Simulation summary

| compound | case | functional | remark | result |
|---|---|---|---|---|
| amorphous phase of In-Ga-Zn-O with 3:1:2 cation stoichiometry | Zn atom (bonded to 4 O; 3.30 Å from the defect) at an O vacancy holding two H (charge 0; as two H on metals; the missing O was bonded to 2 In and 1 Ga; nearest metals Ga at 1.8 Å, In at 2.1 Å, In at 2.4 Å, Ga at 3.4 Å and Zn at 3.5 Å) | LAK on r²SCAN geometries | such values missed their lab check; a learned potential made the glass | C_Q(⁶⁷Zn) 13.2 MHz |
| amorphous In-Ga-Zn oxide (In:Ga:Zn = 1:3:6) | Zn atom (bonded to 4 O; 3.91 Å from the defect) at an O vacancy holding two H (charge +2; as one H on metal and a hydroxyl; the missing O was bonded to 1 In, 1 Ga and 2 Zn; nearest metals Ga at 1.9 Å, Zn at 2.0 Å, Zn at 2.2 Å, In at 3.1 Å and Ga at 3.5 Å) | r2SCAN | such values missed their lab check; a learned potential made the glass | C_Q(⁶⁷Zn) 18.5 MHz; quadrupole asymmetry parameter η 0.16 |
| amorphous Ga-Zn mixed oxide with a molar Ga-to-Zn ratio of 1:1 | Zn atom (bonded to 5 O; 3.99 Å from the defect) at an O vacancy holding one H (charge -1; as H on metal; the missing O was bonded to 2 Ga and 2 Zn; nearest metals Ga at 1.3 Å, Zn at 1.8 Å, Zn at 2.1 Å, Zn at 3.2 Å and Zn at 3.4 Å) | r2SCAN | such values missed their lab check; a learned potential made the glass; metals trap two of the electrons, and in HSE06 such forms are almost never as stable as charge +1 | C_Q(⁶⁷Zn) 15.4 MHz; quadrupole asymmetry parameter η 0.39 |
| InGaZnO4 (amorphous, quench rate = 270 K/ps) | Zn atom (bonded to 4 O; 3.89 Å from the defect) at interstitial H (charge -1; as a hydroxyl; nearest metals Ga at 2.5 Å, Ga at 2.6 Å, Zn at 2.6 Å, Ga at 2.8 Å and Zn at 2.9 Å) | HSE06 on r²SCAN geometries | such values missed their lab check; a learned potential made the glass; it may ionize in a larger cell; metals trap two of the electrons, and in HSE06 such forms are almost never as stable as charge +1 | C_Q(⁶⁷Zn) 32.3 MHz |